compound & symmetry & case & functional & remark & result \\
\hline
rhombohedral C3 Ti4 & R$\bar{3}$m & Cd substituting for Ti (CdTi) (site 2 of 2), 1 out of 16 & DFT-PBEsol & - & mean density of states in a window of roughly ±0.4 eV centred on E$_{F}$ 0.576 states/eV per atom \\
tetragonal As2 Ca1 Pd2 & I4/mmm & (100) slab, slab thickness = 6.4 Å & DFT-PBEsol & - & surface energy 0.94 J/m^2 \\
Sb2Se2Te & R3m & neutral Se vacancy (3-fold site), under +3% of biaxial strain in the (0001) plane, 35-atom cell & PBE+D3(BJ) & - & average displacement of first-nearest-neighbor atoms away from the defect site -0.052 Å; maximum host-atom displacement Δr$_{max}$ 0.092 Å \\
hexagonal Cu1 La1 Si1 & P6$_{3}$/mmc & - & DFT-PBE & - & mean density of states in a window of roughly ±0.4 eV centred on E$_{F}$ 0.598 states/eV per atom \\
orthorhombic Mo1 W3 & Cmmm & (010) slab, slab thickness = 6.7 Å & DFT (LDA) & - & workfunction 5.04 eV \\
monoclinic Ba4 Cd1 O4 Se4 Zn3 & Pm & - & DFT (LDA) & doubtful: it includes the strain energy of another functional's geometry & enthalpy of formation -1.72 eV per atom \\
Al2B3N5 & C2 & neutral N vacancy (site 1 of 3), 30-atom cell & DFT-PBEsol & - & M$_{tot}$ per cell 1 μ_B; maximum local spin moment 0.070 μ_B \\
Mn1 Te1 & - & (110) surface slab, ~10 Å thick, outermost Mn replaced by Cd & DFT-PBEsol & - & computed bandgap 0.00 eV \\
scotlandite (PbSO$_{3}$) & - & (010) slab, slab thickness = 8.0 Å & HSE06@PBE & - & EA 3.08 eV \\
orthorhombic Ge1 Si1 & Pmm2 & (010) slab, H-capped slab of thickness 5.9 Å & rVV10 & - & EA 3.31 eV \\
monoclinic Ga1 N6 Sc4 Y1 & P2/m & neutral vacancy on the N sublattice (VN) (site 2 of 4), 24-atom supercell, referenced to the pure elements & DFT (LDA) & doubtful: it includes the strain energy of another functional's geometry & formation enthalpy 4.74 eV \\
trigonal Ge1 Si3 Sn2 & P3m1 & neutral vacancy on the Ge sublattice (VGe), 24-atom supercell, referenced to the pure elements & DFT (r2SCAN) & - & formation enthalpy 2.60 eV \\